clean Ru(0001) compared with amorphous HfO2 with an OH density of 6.7 nm⁻², initial uptake of HfCl4 after the inhibitor N,N-dimethylaniline (100 Pa; a full layer wherever it stays), precursor at 10 Pa by transition-state theory on r2SCAN+rVV10 (no better than guessing on published processes) (remark: this method missed its lab check on sticking probabilities; first steps on ideal surfaces, not a film's selectivity; one patch of a glass that a learned potential made; the limits are for a further step that takes 1 s or no time; this approach missed its lab check on selectivity; uptake on HfO2 may be too high; uptake on Ru(0001) is rough) -> lower bound on the base-10 logarithm of the uptake rate on Ru(0001) relative to HfO2 at 150 °C -17.2, lower bound on the base-10 logarithm of the uptake rate on Ru(0001) relative to HfO2 at 250 °C -17.2, lower bound on the base-10 logarithm of the uptake rate on Ru(0001) relative to HfO2 at 350 °C -17.1, upper bound on log10 of the uptake-rate ratio, Ru(0001) to HfO2, at 150 °C -15.8, upper bound on log10 of the uptake-rate ratio, Ru(0001) to HfO2, at 250 °C -13.5, upper bound on log10 of the uptake-rate ratio, Ru(0001) to HfO2, at 350 °C -11.9